| crystal | case | theory | remark | result |
|---|---|---|---|---|
| bare Ru(0001) surface | reaction Ru(chd)(CO)3 → Ru(chd)(CO)2* + CO* (Ru(chd)(CO)3 = tricarbonyl(1,3-cyclohexadiene)ruthenium) at a full inhibitor layer of bis(dimethylamino)dimethylsilane (bound by SiMe2(NMe2)2 → SiC6H17N2* + ½ H2; 1.9 per nm²), 1.57 nm² cell | optB88-vdW//r2SCAN+rVV10 | not checked against measurements; the inhibitors move aside, over an unknown barrier; the top may be a constrained point on the way into the layer | transition-state energy (relative to the separated reactants) 0.16 eV; shift of the transition-state energy by the inhibitor (inhibited less uninhibited surface, each at its best site) 3.39 eV |
| amorphous HfO₂ with 6.7 OH per 100 Å² of surface | reaction [C5H7O2]* + Hf(OtBu)4 → OtBu* + [C5H7O2]Hf(OtBu)3* (Hf(OtBu)4 = tetrakis(tert-butoxo)hafnium) at a full inhibitor layer of acetylacetone (enol) (bound by Hacac + OH* → C5H7O2* + H2O; 3.3 per nm²), less one molecule per cell,, 1.19 nm² cell | rev-vdW-DF2//r2SCAN+rVV10 | not checked against measurements; an unconfirmed saddle; one patch of a glass that a learned potential made | transition-state energy (relative to the separated reactants) 1.17 eV |
| bare W(110) surface | reaction Mo(CO)6 → Mo(CO)6* (between the inhibitors) at a full inhibitor layer of butyl(dimethylamino)dimethylsilane (bound by SiMe2(nBu)(NMe2) → SiC8H20N* + ½ H2; 2.0 per nm²), 1.48 nm² cell | optB88-vdW//r2SCAN+rVV10 | not checked against measurements; the inhibitors move aside, over an unknown barrier; the top may be a constrained point on the way into the layer | transition-state energy (relative to the separated reactants) 1.23 eV; activation barrier (from the adsorbed state) 1.96 eV |
| amorphous SiO₂ with 4.1 OH per 100 Å² of surface | reaction O-[C4H12NSi]* + HfCl4 → O-HfCl3* + [C4H12NSi]Cl at a full inhibitor layer of bis(dimethylamino)dimethylsilane (bound by SiMe2(NMe2)2 + H* → SiC4H12N* + C2H7N; 2.1 per nm²), less one molecule per cell,, 1.45 nm² cell | HSE06-D3(BJ)//r2SCAN+rVV10 | not checked against measurements; one patch of a glass that a learned potential made; the reference layer relaxed to a lower form; the slab has a lower form | transition-state energy (relative to the separated reactants) 0.62 eV; activation barrier (from the adsorbed state) 1.82 eV; reaction energy (from the separated reactants to the adsorbed products) -0.40 eV; reaction energy (from the separated reactants to the separated products) -0.12 eV |